Q: What does HSE give for S_As in ordered In₀.₂₅Ga₀.₅Al₀.₂₅As (I4̄2m) (1 in 16)?
A: The theoretical widest band gap in the vicinity of the Fermi level is 1.120 eV and the theoretical energy gap between occupied and unoccupied states is 0.000 eV.

Task: estimate the HSE06+D3(BJ) result for Pd4SeS7 (P3m1) (remark: doubtful: it includes the strain energy of another functional's geometry).
Answer: formation energy per atom -0.31 eV per atom

Task: estimate the GGA-PBEsol result for V_Ir⁰ (next to 8 Ir and 4 Pt) in FeIr₆Pt (P4/mmm) (32-atom cell, from the pure elements).
Answer: E_form 1.17 eV

Task: estimate the HSE result for a HfZrCu₃(001) slab (Cmcm) (8.4 Å film).
Answer: theoretical electronic band gap 0.00 eV

Q: What does r²SCAN give for v_V⁰ in TiVAl₂ (P4/mmm) (36-atom cell)?
A: The DOS within ~0.4 eV of EF is 0.698 states/eV per atom.

Task: estimate the SCAN+rVV10 result for SrMg₅Se₅S (Cm) (remark: doubtful: it includes the strain energy of another functional's geometry).
Answer: mixing energy relative to SrMg₅Se₆ and SrMg₅S₆ in the C2/m structure 6.670 meV atom⁻¹

Q: What does r2SCAN+rVV10 give for TaNb₂WS₈ (Pmm2)?
A: The DOS within ~0.4 eV of EF is 0.501 states/eV per atom.

Q: What does HSE give for 2H-SiC?
A: The a is 3.071 Å and the unit-cell edge length c is 5.036 Å.
Experimentally, it has a = 3.08 Å (2H, approximate value).

Task: estimate the r²SCAN result for the (311) surface of L12 Pt3In (Pm-3m) (6.0 Å film).
Answer: DOS within ~0.2 eV of EF 0.764 states/eV per atom

Task: estimate the SCAN result for PdTe (R3m).
Answer: DOS within ~0.4 eV of EF 0.456 states/eV per atom

Task: estimate the r2SCAN+rVV10 result for a Co₂Pt₂Ni₃(112̄0) slab (R3̄m) (3.9 Å film).
Answer: work function 4.84 eV

Task: estimate the HSE result for Mg₂Ag₂BiSb (Imma).
Answer: theoretical electronic band gap 0.00 eV

Q: What does B3PW91 give for V_S⁰ in ordered CuIn₀.₅Al₀.₅S₀.₅Se₁.₅ (P1) (40-atom cell)?
A: The theoretical widest band gap in the vicinity of the Fermi level is 1.892 eV and the theoretical energy gap between occupied and unoccupied states is 1.892 eV.

Q: What does rVV10 give for Se_Pt⁰ (site 2 of 5) in ordered PtS₀.₈Se₁.₂ (P3m1) (60-atom cell, from the pure elements)?
A: The E_form is 1.66 eV.

Q: What does r²SCAN give for BaAg₂O₂ (I4₁/amd)?
A: The atomic volume is 18.5 A^3/atom.

Task: estimate the HSE06+BSE result for SrIn₂Ge₂O₈ (P3̄).
Answer: binding energy of the lowest zero-momentum exciton 0.856 eV, energy of the first bright exciton 3.220 eV and n_BSE(589 nm) 1.849

Q: What does DFT-LDA give for ordered Sn₀.₃₇₅Ge₀.₅₆₂₅Si₀.₀₆₂₅ (Cm)?
A: The DOS within ~0.4 eV of EF is 0.125 states/eV per atom.

Task: estimate the HSE result for AgCd₂AlS₄ (I4̄2m) (remark: doubtful).
Answer: directionally averaged hole effective mass (harmonic mean) 1.261 m0

Task: estimate the r²SCAN result for a neutral Ta vacancy (next to 5 Al, 7 Cu, 3 Ta and 1 W) in Ta3WCu4Al4 (Cm) (36-atom cell, from the pure elements).
Answer: E_form 3.75 eV

Task: estimate the HSE03 result for φ-AgIn2 (I4/mcm).
Answer: DOS within ~0.4 eV of EF 0.357 states/eV per atom

Task: estimate the HSE06+D3 result for an atomically thin sheet of Sb₂STe₂ (R3̄m) (1 layer).
Answer: ionization potential (IP) 5.25 eV

Q: What does r²SCAN give for NbW₂ (P2₁/m)?
A: The bulk modulus B0 is 267 GPa.

Q: What does PET-OMAD-S (machine-learned potential) give for ordered In₀.₇₅Al₀.₂₅As (P3m1)?
A: The atomic volume is 26.9 A^3/atom.

Task: estimate the GGA-PBEsol result for CsLiCdO₂ (P1̄) (remark: doubtful: it relaxed to a cell whose proportions differ from the given one's by over 8%).
Answer: formation energy per atom -1.36 eV per atom